DFT results

Calculations on Sn(NMe2)4 adsorbed on amorphous InGaZnO4 with 6.9 OH per nm² (coverage 0.86 per nm², reacted: SnC8H25N4 (with H from the surface, on Ga and O)) with rev-vdW-DF2//r²SCAN+rVV10 (remark: not checked against measurements; one small patch, and a learned potential made the glass; the surface is metastable, as it has a lower form; other products may be lower) yield an E_ads for reactive adsorption from the gas phase (negative if exothermic) of -2.28 eV.

With harmonic transition-state theory on r²SCAN+rVV10//rev-vdW-DF2, we obtain for the surface step WBr* + H* → W* + HBr* on the W(110) surface (remark: the same calculation in rev-vdW-DF2 missed its lab check on barriers) a log10 kb (s⁻¹ per site, unit coverages) at 300 °C of 10.3.

Calculations on a free-standing (111) slab of monoclinic (P21/c) ZrO2 with 5 cation layers (with 5 H2O taken up on each face per 49 Å² cell) with PBEsol on r²SCAN+rVV10 geometries (remark: not checked against measurements) yield an energy measured from the monoclinic (P21/c) bulk and a reservoir of free H2O at 0 K of -162.9 meV per cation.

Calculations on an isolated Mo⁰–Bi⁰ atom pair (lowest electronic state found, relative to the separate atoms) with scalar-relativistic r²SCAN (remark: not checked against measurements; lacks spin-orbit coupling, which matters here) yield a pair potential V(r) at r = 2 Å of 3.303 eV, a pair potential V(r) at r = 2.2 Å of -0.081 eV and a pair potential V(r) at r = 2.4 Å of -1.361 eV.

Calculations on cation-anion co-doped m-HfO2 (P21/c), Sc on 6.25% of cation sites, F on 3.12% of anion sites (stress-free, one quasi-random Hf30Sc2O62F2 cell) with LDA (remark: not checked against measurements) yield a ΔE relative to the polar Pca2_1 phase of -48.5 meV per formula unit.

With PBE0-D3(BJ)//ωB97X-D3(BJ), we obtain for the gas-phase dissociative ionization e⁻ + SiHFI2 → SiHI2 + F⁺ + 2 e⁻ (remark: not checked against measurements) an Eth (thermochemical, 0 K) of 23.47 eV.

Calculations on F interstitial migration in RuSi (ruthenium monosilicide) in Pm-3m, no. 221 (at the highest saddle for diffusion in three dimensions, F next to 1 Si and 2 Ru) with r²SCAN yield a minimum F-Si distance of 1.71 Å, a minimum F-Ru distance of 2.03 Å, a distance from F to the nearest ideal Si lattice site of 1.35 Å and a jump length of F of 0.94 Å.

Calculations on an O atom (bonded to 3 In and 1 Ga; 3.72 Å from the defect) at interstitial H (charge -1; as H on metal; nearest metals Ga at 1.7 Å, In at 2.0 Å, Ga at 3.3 Å, In at 3.3 Å and In at 3.4 Å) in amorphous In-Ga mixed oxide with a molar In-to-Ga ratio of 1:1 with r²SCAN (remark: such values missed their lab check; a learned potential made the glass; usually not the lowest form at this charge) yield a ¹⁷O NMR quadrupolar coupling parameter C_Q of -1.37 MHz and an asymmetry parameter of the nuclear quadrupole interaction of 0.87.

With LC-ωPBE-D3(BJ)/SMD//B3LYP-D4, we obtain for the aqueous cleavage of the Si-O bond of Si(OH)3-OAl(OH)3⁻ (a cluster model of a silicate of Al) by F⁻ (3 further explicit waters, etchant at 1 mol/L, associative path) (remark: this method missed its lab check; the change with temperature is unreliable; continuum solvation is poor at so high a charge; the metal has fewer neighbors than in many solids, so may react far more easily than its film; the metal may hold too few waters; forms with a further bridge, which can be much lower, were left out) a decadic logarithm of the Eyring–Polanyi rate per bond in s⁻¹ at 80 °C with etchant at 1 mol dm⁻³ of -5.3.

Calculations on the reaction C2H4* → CH2CH* + H* on Rh(111) precovered with 4.0 C per nm² (1.01 nm² cell) with rev-vdW-DF2 yield a dTS(C-H), breaking bond of 1.64 Å, an imaginary frequency of the transition state (magnitude, rigid slab) of 737 cm-1, a net charge on the adsorbate at the saddle point (Bader partitioning) of -0.10 e and a zero-point energy contribution to the forward activation barrier of -0.17 eV.

Calculations on the reaction In* + 3 F* + TMEDA(g) → In vacancy + InF3(TMEDA)(g) (TMEDA = tetramethylethylenediamine) at a top In atom (originally bonded to 3 O and 3 F) on fluorinated bixbyite In2O3(111), with 3.4 F per nm² (1.78 nm² cell) with ωB97M-V//r²SCAN+rVV10 (remark: not checked against measurements) yield an overall reaction energy per removed atom of 4.20 eV.

With B2GP-PLYP-D3(BJ)//ωB97X-D3(BJ), we obtain for the gas-phase dissociation MgClI → MgCl + I (remark: not checked against measurements) a bond dissociation energy at 0 K of 3.35 eV.

Calculations on CHOH* → HCO* + H* on N/Ti-terminated TiN(100) with harmonic transition-state theory on rev-vdW-DF2 (remark: this method missed its lab check on barriers) yield a 200 °C forward rate constant, log10(k/s⁻¹) of 8.7, a 300 °C forward rate constant, log10(k/s⁻¹) of 9.4, a 400 °C forward rate constant, log10(k/s⁻¹) of 9.9 and a log10 kb (s⁻¹ per site, unit coverages) at 300 °C of 7.2.

Calculations on the gas-phase reaction Ti(OMe)4 + H2S → Ti(OMe)3(SH) + MeOH with PBE0-D3(BJ) (remark: not checked against measurements) yield an enthalpy change of the reaction at 298 K of 25.3 kJ mol⁻¹ and a molar reaction entropy Δ_rS_m at 298 K and 1 bar of 17 J/(mol K).

Calculations on the gas-phase reaction Mo(CO)5 + Si(NH2)4 → MoH(NHSi(NH2)3)(CO)5 (second reactant: a molecular model of an amino group; surface modeled: silicon nitride) with transition-state theory with Eckart tunneling on ωB97M-V//ωB97X-D3(BJ) (remark: not checked against measurements; the pair has a much lower bound form, so the molecule may stay on the site instead) yield a log10 of the per-collision reaction probability at 100 °C in the high-pressure limit of -17.6, a log10 of the per-collision reaction probability at 200 °C in the high-pressure limit of -15.1, a log10 of the per-collision reaction probability at 300 °C in the high-pressure limit of -13.4 and a log10 of the per-collision reaction probability at 400 °C in the high-pressure limit of -12.1.

Calculations on the gas-phase dissociative ionization e⁻ + SiCl2(OSiH3) → SiCl2⁺ + SiH3O + 2 e⁻ with CCSD(T)//ωB97X-D3(BJ) (remark: not checked against measurements) yield an Eth (thermochemical, 0 K) of 13.47 eV.

With RPBE, we obtain for a Cl-for-Al substitution in Al3Zr (zirconium trialuminide) in I4/mmm, no. 139 (the 4c Al site, D023 structure) (remark: not checked against measurements) a ΔEf relative to the most stable Cl site (Al-rich limit set by E_f = 0 for a native defect) of 2.23 eV, a ΔEf relative to the most stable Cl site (Zr-rich limit set by E_f = 0 for a native defect) of 0.18 eV and a formation energy relative to the most stable Cl site, at the midpoint of the chemical potential range of 0.59 eV.

With harmonic transition-state theory on r²SCAN+rVV10//rev-vdW-DF2, we obtain for splitting of RuH(PF3)* into co-products RuH* and PF3* on the (0001) face of ruthenium (remark: the same calculation in rev-vdW-DF2 missed its lab check on barriers; the barrier may be far too high, as the path may not begin at the reactant's lowest pose; the path may not begin at the reactant's pose; the saddle is mainly another motion than the bond's breaking) a log10 kb (s⁻¹ per site, unit coverages) at 300 °C of 7.8.

With LAK ΔSCF on r²SCAN geometries, we obtain for an O atom (of a hydroxyl; neighbours In at 2.23 Å (which has 6 O), Zn at 2.29 Å (4 O), In at 2.34 Å (6 O); H at 0.981 Å; 0.98 Å from the defect) at interstitial H (charge -1; as a hydroxyl; nearest metals In at 2.6 Å, In at 2.7 Å, In at 2.7 Å, Zn at 2.8 Å and Ga at 2.9 Å) in amorphous In-Ga-Zn oxide (In:Ga:Zn = 5:1:6) (remark: a learned potential made the glass; metals trap two of the electrons, and in HSE06 such forms are almost never as stable as charge +1; includes a lasting rearrangement of the glass; without the cell's charged background, about 0.2 eV higher per unit of positive charge) a ΔEB(O 1s) with respect to the pristine-film O average of 1.38 eV.

With r²SCAN + a Boltzmann size-effect model, we obtain for In1 Ir1 Li2 in F-43m, no. 216 (averaged over orientations, single crystal with fully diffuse surfaces) (remark: not checked against measurements; its bulk resistivity comes from a calculation that missed its lab check) a thin-film resistivity at 295 K and 5 nm thickness of 18.1 μΩ·cm, a thin-film resistivity at 295 K and 10 nm thickness of 13.1 μΩ·cm, a thin-film resistivity at 295 K and 20 nm thickness of 10.3 μΩ·cm and a thin-film resistivity at 295 K and 50 nm thickness of 8.62 μΩ·cm.

With r²SCAN-D4//ωB97X-D3(BJ), we obtain for neutral loss of OH on electron ionization of gaseous ZrF(OH)2 (products: ZrF(OH)⁺ + OH + 2 e⁻) (remark: not checked against measurements) an Eth (thermochemical, 0 K) of 12.25 eV.

Calculations on gaseous GeCl(OH)3⁻ (doublet, anion of: chlorotrihydroxygermane) with ωB97X-D3(BJ) yield a Hirshfeld partial charge on germanium of 0.32 e, a Hirshfeld partial charge on chlorine of -0.51 e, a least positive Hirshfeld partial charge on a hydroxide ligand of -0.28 e, a max. Hirshfeld charge per OH ligand of -0.27 e, a Hirshfeld spin population on the Ge atom of 0.57 and a Hirshfeld spin population on the Cl atom of 0.16.

With RPBE ΔSCF on r²SCAN+rVV10 geometries, we obtain for a Ti atom (bonded to 4 I, and to Ni of the surface) of intact adsorbed TiI4 on clean NiAl(110) surface (coverage 1.08 per nm²) (remark: its lab check passed, but had no case like this; its calibration, in a metal, may not carry over; at best metastable, as a reacted form is lower; less sure for a transition metal in a compound) a Ti 2p3/2 core-level binding energy relative to EF (calibrated against one experimental peak) of 454.61 eV.

With LAK with a full core hole on r²SCAN geometries, we obtain for an O atom (neighbours In at 2.07 Å (which has 6 O), In at 2.07 Å (5 O), In at 2.11 Å (6 O)) in amorphous In-Ga mixed oxide with a molar In-to-Ga ratio of 3:1 (defect-free, quenched sample 4, 1 eV broadening, energy scale calibrated to ZnO's measured peak) (remark: not checked against measurements; a learned potential made the glass) an O K-edge XANES peak height (absolute cross section, peak 1 of 2) of 1.04 Mb and a X-ray absorption cross-section σ at the 2nd of 2 O K-edge peaks of 0.71 Mb.

With r²SCAN, we obtain for the undissociated 60° dislocation in AlP (aluminum phosphide) in F-43m, no. 216 (Burgers vector 1/2⟨110⟩, line along ⟨110⟩, glide plane (111), core structure: shuffle set, with a fivefold column, dipole array with cores 18 Å apart) (remark: not checked against measurements; depends a little on where the elastic correction puts the line) an Ec at r0 = b, Al/P core average of 0.596 eV/Å.

Calculations on orthorhombic Ni3Sb ((001) top surface, current in that plane and perpendicular to [100], single crystal with fully diffuse surfaces, with the a axis shorter than b) with r²SCAN + a Boltzmann size-effect model (remark: not checked against measurements; its bulk resistivity comes from a calculation that missed its lab check) yield a thin-film resistivity at 295 K and 5 nm thickness of 27.5 μΩ·cm, a thin-film resistivity at 295 K and 10 nm thickness of 21.6 μΩ·cm and a thin-film resistivity at 295 K and 20 nm thickness of 18.3 μΩ·cm.

Calculations on HBr adsorbed on Si0.5Ge0.5(100)-(2×1), with one Cl on each dimer atom (coverage 0.82 per nm², intact) with ωB97M-V//r²SCAN+rVV10 (remark: not checked against measurements; one random arrangement of the alloy) yield a ΔE_ads (negative means binding) of -0.17 eV.

With rev-vdW-DF2, we obtain for cyclo[CH2CH2CH2CHCH] adsorbed on Si-terminated C54-TiSi2(111) (remark: this method missed its lab check on binding energies) an adsorption Gibbs free energy ΔG_ads(T, p) at T = 200 °C and p = 10 Pa, harmonic approximation of 0.59 eV, an adsorption Gibbs free energy ΔG_ads(T, p) at T = 300 °C and p = 10 Pa, harmonic approximation of 0.87 eV and an adsorption Gibbs free energy ΔG_ads(T, p) at T = 400 °C and p = 10 Pa, harmonic approximation of 1.15 eV.

With ωB97M-V//PBE0-D3(BJ), we obtain for the gas-phase reaction [WI5]2 → 2 WI5 (remark: not checked against measurements; a ground state's spin is unsure) a Δ_dissH(298 K) of 50.3 kJ mol⁻¹, a ΔG (298 K, 1 bar) of -17 kJ mol⁻¹, a ΔG (500 K, 1 bar) of -68 kJ mol⁻¹ and a ΔG (700 K, 1 bar) of -118 kJ mol⁻¹.

With rev-vdW-DF2//r²SCAN+rVV10, we obtain for AlCl3 adsorbed on hydroxylated MgO(111), with 13.1 bridging OH per nm² (coverage 1.09 per nm², intact) (remark: not checked against measurements; counts from the monomer, though the vapour can be largely dimers) a ΔE_ads (negative means binding) of -2.68 eV.

Calculations on the band of the Al-O stretch of OH bonded to two Al and Hf (mixed with the motion of the slab's own bonds; Hf-O stretch of OH bonded to Hf; one mode per cell) at the reacting site after the step O-HfCl3* + H2O → O-HfCl2(OH)* + HCl (earlier: HfCl4 binds at O-H and loses Cl as HCl) on hydroxyl-covered (0001) face of alpha-Al2O3 with 15.3 bridged OH groups/nm² (1.4 nm² cell) with r²SCAN+rVV10 (remark: such values missed their lab check in r2SCAN+rVV10; the product may have lower forms; less sure, as it couples to atoms that were held) yield a wave number (harmonic) of 649 cm-1.

With ωB97M-V without VV10//ωB97X-D3(BJ), we obtain for gaseous Re(OH)2 (name: dihydroxorhenium) (remark: a ground state's spin is unsure) a dipole moment of 0.59 D.